Calculated properties

Compound & Symmetry & Functional & Mean interband ε2 from 800 to 2500 nm \\
\hline
CrMn2FeN & P4/mmm & r²SCAN & 25 \\
Hf4ZnC2 & Cmcm & r²SCAN & 25 \\
orthorhombic ScPd$_2$Si & Pnma & r²SCAN & 32 \\
rhombohedral MgScSe$_2$ & R$\bar{3}$m & r²SCAN & 3.8 \\